Computed values

DFT (r2SCAN) predicts that Ta3Cr [P4/mmm] has an elastic stiffness constant C33 of 263.0 GPa, an elastic stiffness constant C44 of 22.54 GPa, a Poisson's ratio (Hill) of 0.428, a polycrystalline longitudinal sound velocity of 4.095 km s⁻¹, a transverse acoustic velocity vT in polycrystalline form of 1.456 km s⁻¹ and a θD from the mean sound velocity of 193.8 K. hybrid DFT (HSE06) gives Bi substituting for Ag (3-fold site) in Ag5Pb2O6 [P-31m] (1 in 10) an average DOS within approximately ±0.4 eV of the Fermi level of 0.183 states/eV per atom. HISS gives Ni4Ga3Ge [R3] an average DOS within approximately ±0.4 eV of the Fermi level of 0.191 states/eV per atom. TASK gives VTe2H [R3m] a harmonic mean of the directional hole effective masses of 0.458 m0.